Simulation summary

compound; space group; theory; volume [Å³ per atom]
triclinic NiIrCl5; P-1; r2SCAN+U+rVV10; 20.2